- K4CdAsP (P21/m): DFT-HSE06 computed direct band gap 1.35 eV, computed E_g (with SOC) 1.34 eV
- HfPtCu (Cmcm), (010) face: DFT-r2SCAN E_surf 1.8 J/m²
- BiMnSiO5 (C2/c): DFT-HSE06 average altermagnetic splitting ⟨ΔE⟩ from HSE06 0.060 eV
- Sc4Ni2In3Si (Amm2): PET-OMat, harmonic, on a structure that the potential relaxed and DFT didn't lowest zone-center optical phonon frequency (MLIP, imaginary shown as negative) 69 cm^-1, highest zone-centre mode wavenumber from an ML force field neglecting LO/TO splitting 399 cm^-1, lowest phonon frequency at cell-doubling wavevectors from a machine-learning potential (negative if imaginary) 24 cm^-1, imaginary soft-mode frequency from an ML potential (most negative value, 0 if none) 0 cm^-1, phonon ω_max (MLIP) 399 cm^-1, MLIP-predicted mean phonon wavenumber 161 cm^-1
- LaYTiO5 (Pnma): DFT-r2SCAN E_form -3.7 eV per atom
- SiTe2 (I-42d): r²SCAN+rVV10 magnetic moment 0.0 μ_B/atom
- ScGaO2 (Cmcm): DFT-r2SCAN magnetic moment 0.0 μ_B/atom
- NbMn6AlC2 (Fm-3m): DFT-r2SCAN calculated density 6.35 g cm⁻³, energy relative to the most stable decomposition products 146 meV/atom, cohesive energy E_c 4.56 eV per atom, DOS at E_F 0.32 per eV per atom
- Mn5B3 (I4/mcm), (102) face: DFT-r2SCAN electron work function 4.4 eV
- rutile MoO2 (P42/mnm): r²SCAN+U site magnetic moment (max.) 1.24 Bohr magnetons, spontaneous magnetization 0.67 T, abs(P(E_F)) 100 %, energy of the lowest non-ferromagnetic order relative to the ferromagnetic state 95 meV per magnetic atom
- VO2 (P4/nmm): r²SCAN+U site magnetic moment (max.) 0.70 Bohr magnetons, spontaneous magnetization 0.00 T, energy of the lowest non-ferromagnetic order relative to the ferromagnetic state -25 meV per magnetic atom
- Fe3ScO6 (C2/c): r²SCAN+U modulus of elasticity in shear 65 GPa, Young's modulus of elasticity 172 GPa